DFT results

compound & symmetry & case & functional & remark & result \\
\hline
the gas-phase dissociative electron attachment e⁻ + MoF2Cl4 → MoF2Cl3⁻ + Cl & - & - & PBE0-D3(BJ)//ωB97X-D3(BJ) & not checked against measurements & thermochemical threshold at 0 K -2.40 eV \\
water-solvated [Cu(OH)2(H2O)3] complex & - & square pyramidal, doublet & ωB97M-V/SMD//B3LYP-D4 with no outer waters & - & E$_{HOMO}$ -9.711 eV; lowest unoccupied MO energy (orbital may be spatially diffuse) 0.035 eV; implicit-solvent free energy of solvation -161.6 kJ mol⁻¹; molecular dipole moment 4.19 D \\
gas-phase dissociation HfI(NMe2)3⁺ → HfI(NMe2)2⁺ + NMe2 & - & - & ωB97M-V//ωB97X-D3(BJ) & not checked against measurements & 0 K dissociation energy 2.71 eV \\
gas-phase dissociative electron attachment e⁻ + AsH2(OEt) → AsH(OEt)⁻ + H & - & - & B2GP-PLYP-D3(BJ)//ωB97X-D3(BJ) & not checked against measurements & thermochemical threshold at 0 K 1.93 eV \\
the reaction H2O* + F* → HF* + OH* on Mo(111) & - & - & RPBE//rev-vdW-DF2 & not checked against measurements & reaction energy at infinite separation of the adsorbed species 0.61 eV \\
interstitial H in amorphous In-Sn-Zn oxide (In:Sn:Zn = 3:1:2) & - & 145-atom sample no. 1 & r2SCAN meta-GGA & a learned potential made the glass; not checked against measurements; the RPA puts such levels lower in energy; the trap may ionise in a larger cell & (+1/-1) charge transition level below the conduction band minimum, between the most stable site of each charge state -0.80 eV \\
single gas-phase pair of neutral Co and La atoms & - & head-on approach along the lowest potential curve found, at the stated c.m. energy & scalar-relativistic PBE0 & not checked against measurements & distance of closest approach r$_{0}$ at E = 1 eV 1.629 Å; distance of closest approach r$_{0}$ at E = 3 eV 1.568 Å; distance of closest approach r$_{0}$ at E = 10 eV 1.443 Å; distance of closest approach r$_{0}$ at E = 30 eV 1.274 Å; distance of closest approach r$_{0}$ at E = 100 eV 1.054 Å; distance of closest approach r$_{0}$ at E = 300 eV 0.851 Å \\
bare Cu(111) & - & Ti atom (bonded to 4 Br, and to 3 Cu of the surface) of intact adsorbed TiBr4, coverage 1.14 per nm² & r²SCAN ΔSCF on r²SCAN+rVV10 geometries & not checked against measurements; less sure for a transition metal in a compound & titanium 2p3/2 core-electron binding energy shift (ΔCEBE) from Ti bonded to 4 Br in gaseous TiBr$_{4}$, after addition of the work function of the surface without adsorbate -4.40 eV; Ti 2p3/2 binding-energy shift excluding final-state relaxation, with the pre-adsorption surface work function added (reference: Ti bonded to 4 Br in gas-phase TiBr$_{4}$) -0.93 eV; core-hole relaxation component of the titanium 2p3/2 binding energy shift relative to Ti bonded to 4 Br in an isolated TiBr$_{4}$ molecule, vacuum-aligned by adding the work function of the adsorbate-free slab -3.47 eV \\
gaseous RuH2F2⁺ & - & quartet, rearranged, cation of: difluorodihydridoruthenium & ωB97X-D3(BJ) & - & q$_{Hirshfeld}$(Ru) 0.86 e; lowest H Hirshfeld atomic charge 0.02 e; highest q$_{Hirshfeld}$ among the H atoms 0.32 e; lowest F Hirshfeld atomic charge -0.15 e; highest q$_{Hirshfeld}$ among the F atoms -0.06 e; Hirshfeld spin population on the Ru atom 2.67 \\
interstitial H in amorphous InGaZnO4 of low density (4.75 g/cm³) & - & charge +1, as a hydroxyl whose O is bonded to Zn at 2.11 Å, In at 2.24 Å, Zn at 2.25 Å, with the next O 1.99 Å from H & r2SCAN meta-GGA & a learned potential made the glass; this method's wavenumbers just missed their lab check & O-H stretching frequency in the harmonic approximation 3565 cm⁻¹; O–H distance 0.975 Å; Bader charge of H 0.59 e \\
(0001) face of graphite & - & one impact of a neutral 5 eV Ar atom, projectile launched 45° from the normal, aimed to miss one top-layer carbon atom by 1.90 Å and another by 0.92 Å, 0 K substrate, taken when the projectile feels the strongest force & r2SCAN meta-GGA & not checked against measurements; one trajectory, not a mean & potential energy relative to the slab at rest and the projectile at infinity 1.73 eV \\
substitutional Ru on one Al site 4.7 Å below the Al-terminated θ-CuAl$_{2}$(001) surface & - & - & rev-vdW-DF2 & this method missed its lab check on pure metals & substitution energy of Ru for Al relative to bulk Ru and bulk Al -0.09 eV \\
Ru(0001)-(2×2) with 0.25 ML of O in hcp sites & - & Hf atom (bonded to 4 Cl, and to O of the surface) of intact adsorbed HfCl4, adsorbate coverage of 0.99 per nm² & PBEsol ΔSCF on r²SCAN+rVV10 geometries & its lab check passed, but had no case like this; its calibration, in a metal, may not carry over; less sure for a transition metal in a compound & Hf 4f7/2 core-level binding energy (CLBE, Fermi-level reference, aligned to one measured peak) 15.92 eV \\
disilicon dinitride oxide (Si$_{2}$ON$_{2}$) & Cmc2$_{1}$ & W$_\text{i}$ & HSE06 hybrid DFT & a lower state may be missing; a further charge may be stable; this method missed its lab check & highest stable defect charge state 3 e \\
2:1:2 amorphous In-Ga-Zn oxide (In:Ga:Zn atomic ratio) & - & - & r2SCAN meta-GGA & a learned potential made the glass & mean In–O bond length, d(In–O) 2.177 Å; mean Ga–O bond length, d(Ga–O) 1.895 Å; mean Zn–O bond length, d(Zn–O) 2.011 Å; average CN of In 5.41; average CN of Ga 4.38; average CN of Zn 4.22 \\
gaseous InEtCl2⁻ & - & doublet, anion of: dichloro(ethyl)indium & ωB97X-D3(BJ) & - & central atom–ligand distance d(In–C) 2.210 Å; central atom–ligand distance d(In–Cl) 2.474 Å; θ(C–In–Cl) 104 degrees; Cl–In–Cl valence angle 105 degrees \\